DFT results

low quartz (silica), K–Sn complex (K_i–Sn_Si), charge +1, atom: K with 8 O at 2.43 to 2.97 Å and 4 Si at 2.96 to 3.10 Å, part of the defect
functional: PBEsol ΔSCF on r²SCAN geometries
remark: such values missed their lab check, which had only other elements
K 2p core-level shift with respect to the potassium interstitial in the +1 charge state: -0.15 eV